Simulation summary

homogeneous gas reaction in which IrCl3 oxidatively adds NH3 to afford IrH(NH2)Cl3 by ωB97X-D3(BJ) → Hirshfeld charge on the Ir in the first reactant 0.28 e, N-H distance (reacting bond in the second reactant) 1.01 Å, N-H Mayer bond order (reacting bond in the second reactant) 1.00, Hirshfeld charge on the N in the second reactant -0.33 e
the reaction (Cp)* → cyclo[CCHCHCHCH]* + H* on Ir(111) by rev-vdW-DF2 → C-H distance in the transition state (breaking bond) 1.57 Å, magnitude of the transition state's imaginary frequency (rigid slab) 941 cm-1, net Bader charge on the adsorbate in the transition state -0.17 e, zero-point correction to the forward barrier -0.19 eV
a-SiO2 slab with 4.1 surface OH per nm², reaction [C4H9O3P]H* + MoOCl4 → [C4H9O3P]MoOCl3* + HCl at a full inhibitor layer of butylphosphonic acid (bound by BuPO3H2 + OH* → PC4H10O3* + H2O; 3.4 per nm²), less one molecule per cell,, surface cell area 1.45 nm², p = 10 Pa by transition-state theory on r2SCAN+rVV10 (remark: not checked against measurements; from a constrained structure, not a true saddle; one patch of a glass that a learned potential made; the products lie above the transition state; the slab has a lower form; with estimated vibrations) → Arrhenius activation energy of the reaction from the adsorbed state (400 °C) 1.27 eV, log10 of the prefactor of the reaction from the adsorbed state in s⁻¹ (400 °C) 13.2, log10 of the rate constant of the reaction from the adsorbed state in s⁻¹ (400 °C) 3.7, log10 of the reaction probability per collision (400 °C) -6.7
gas-phase ion-pair formation e⁻ + AlMe2(OSiMe3) → AlMe(OSiMe3)⁺ (rearranged) + CH3⁻ + e⁻ by r2SCAN-D4//ωB97X-D3(BJ) (remark: not checked against measurements) → thermochemical threshold energy at 0 K 9.58 eV
CaCd2 (Imma), crystal structure from r²SCAN, cell edges a, b, c in order of increasing length by r2SCAN + Boltzmann transport with a constant mean free path (remark: this method missed its lab check; the bands' parts of the mean Hall coefficient nearly cancel, so unequal scattering could change even its sign) → apparent carrier density from the size of the mean Hall coefficient at 295 K 57.8 ×10²² cm⁻³, Hall mobility at 295 K per nm of mean free path 0.0726 cm²/(V s)
gas-phase DEA reaction AlH2Br + e⁻ → AlH2⁻ + Br by r2SCAN-D4//ωB97X-D3(BJ) (remark: not checked against measurements) → thermochemical threshold energy at 0 K 3.45 eV
ZnInGaO4 (R3m), lanthanum atom occupying an indium lattice site, ordered supercell, charge state 0, isotropic average by r2SCAN + T-matrix and Boltzmann transport (remark: this method missed its lab check; the real, disordered material conducts heat much less well) → threshold defect concentration (lowering the lattice thermal conductivity at 300 K by 10%) 8.7e+19 cm⁻³
gaseous OsO2F⁻, singlet, anion of: fluorodioxoosmium by B2GP-PLYP-D3(BJ)//ωB97X-D3(BJ) → electronic energy of the triplet relative to the singlet 0.45 eV
gas-phase dissociative electron attachment e⁻ + WO2H(OiPr) → WO2H⁻ + OiPr by r2SCAN-D4//ωB97X-D3(BJ) (remark: not checked against measurements; a ground state's spin is unsure) → thermochemical threshold energy at 0 K 3.00 eV
amorphous In2O3, In atom (bonded to 5 O; 3.78 Å from the defect) at an O vacancy holding one H (charge +1; as H on metal; the missing O was bonded to 3 In; nearest metals In at 2.0 Å, In at 2.2 Å, In at 2.5 Å, In at 3.2 Å and In at 3.7 Å) by r2SCAN (remark: such values missed their lab check, which had only other elements; a learned potential made the glass) → quadrupole coupling C_Q of ¹¹⁵In -304 MHz, field-gradient asymmetry η 0.22
O vacancy with 2 La in place of Hf and Zr beside it near the interface of orthorhombic Hf0.5Zr0.5O2(100) on amorphous SiO2, orthorhombic Hf0.5Zr0.5O2 side, distance to interface 1 = 0.3 Å by TASK (remark: one site in one model; the same calculation in HSE06 missed its lab check) → transition level above valence band of orthorhombic Hf0.5Zr0.5O2 (0/-2) 4.58 eV
adsorbed CH3 on Al/Sc-terminated Al3Sc(111) by rev-vdW-DF2 (remark: this method missed its lab check on binding energies) → harmonic free energy of adsorption at 10 Pa (200 °C) -0.94 eV, harmonic free energy of adsorption at 10 Pa (300 °C) -0.70 eV, harmonic free energy of adsorption at 10 Pa (400 °C) -0.46 eV
Be in place of Al at the 180° domain wall on (10-10) in wurtzite AlN, the zigzag inversion boundary IDB*, charge -1, one defect per 185 Å² of wall by r2SCAN on r2SCAN+rVV10 geometries (remark: not checked against measurements; uncorrected for its images' field, which can attract the wall) → binding energy to the wall (positive if they attract) 0.161 eV, size of its energy difference between the two domains 0.000 eV
reaction Al(CH3CH(CH3)O)(N(CH3)2)2* → Al(CH3CH(CH3)O)(N(CH3)2)* + N(CH3)2* on Al-terminated Al3Ti(110) by r2SCAN+rVV10//rev-vdW-DF2 (remark: this method puts whole depositions too far uphill) → reaction energy (each species adsorbed separately) -0.01 eV
amorphous In-Ga-Zn oxide (In:Ga:Zn = 3:2:1), O atom (bonded to 3 In and 1 Ga at 1.95 to 2.37 Å), defect-free, quenched sample 1 by r2SCAN (remark: such values missed their lab check; a learned potential made the glass) → quadrupole coupling C_Q of ¹⁷O 2.16 MHz, field-gradient asymmetry η 0.78
single gas-phase pair of neutral S and Ir atoms, Φ = V/VC, with VC the bare-nucleus Coulomb repulsion, lowest electronic state found by scalar-relativistic r2SCAN (remark: not checked against measurements; lacks spin-orbit coupling, which matters here) → screening function (1 Å apart) 0.00698, screening function (1.1 Å apart) 0.00467, screening function (1.2 Å apart) 0.00302, screening function (1.3 Å apart) 0.00187, screening function (1.4 Å apart) 0.00105, screening function (1.5 Å apart) 0.000477